{"compound": "Cu2Pd3W(110) surface", "space_group": "P4/mmm", "system": "t_film = 3.9 Å", "method": "r²SCAN+SOC", "work function Φ [eV]": 4.81}
{"compound": "Zr2VS4Te2", "space_group": "Cm", "system": "sheet, 2 layers", "method": "r2SCAN", "remark": "doubtful", "work function Φ [eV]": 5.70}
{"compound": "Ge2Ru3V(101) surface", "space_group": "P4/mmm", "system": "t_film = 11.3 Å", "method": "PBEsol", "work function Φ [eV]": 4.57}
{"compound": "Fe5Ni2PdPt2(110) surface", "space_group": "P4/mmm", "system": "t_film = 3.7 Å", "method": "r2SCAN", "work function Φ [eV]": 4.78}
{"compound": "CoGaGe(100) surface", "space_group": "P4/nmm", "system": "t_film = 9.8 Å", "method": "BEEF-vdW", "work function Φ [eV]": 4.92}
{"compound": "TaRh2Ni", "space_group": "I4/mmm", "system": "(100) surface, 3.9 Å film", "method": "AM05", "work function Φ [eV]": 4.42}
{"compound": "Al5Cu4Ni(101) surface", "space_group": "P4/mmm", "system": "t_film = 5.8 Å", "method": "LDA", "work function Φ [eV]": 4.45}
{"compound": "Ag4AuIn(010) surface", "space_group": "Cmmm", "system": "t_film = 12.5 Å", "method": "HSE12", "work function Φ [eV]": 4.03}
{"compound": "PtS2Se2Ta", "space_group": "Cm", "system": "ultrathin sheet, 1 ML", "method": "LDA", "remark": "doubtful", "work function Φ [eV]": 4.96}
{"compound": "CuGe2As3", "space_group": "Imm2", "system": "(010) surface, 17.7 Å film", "method": "PBEsol", "work function Φ [eV]": 4.67}
{"compound": "MgSr2Zn(110) surface", "space_group": "P4/mmm", "system": "t_film = 5.5 Å", "method": "LDA", "work function Φ [eV]": 2.79}
{"compound": "CaAu2In", "space_group": "P63/mmc", "system": "(10-10) surface, 4.1 Å film", "method": "r²SCAN+SOC", "remark": "doubtful", "work function Φ [eV]": 3.62}
{"compound": "MgSc6Cu5", "space_group": "Cmmm", "system": "(010) surface, 6.9 Å film", "method": "HSE06", "work function Φ [eV]": 3.50}
{"compound": "Au3Cu(311) surface", "space_group": "Pm-3m", "system": "t_film = 3.6 Å", "method": "WC", "work function Φ [eV]": 4.62}
{"compound": "AlAu2BaGa(100) surface", "space_group": "I-4m2", "system": "t_film = 6.7 Å", "method": "SG4", "work function Φ [eV]": 3.16}
{"compound": "TiW4(101) surface", "space_group": "I4/m", "system": "t_film = 8.6 Å", "method": "r2SCAN", "work function Φ [eV]": 3.96}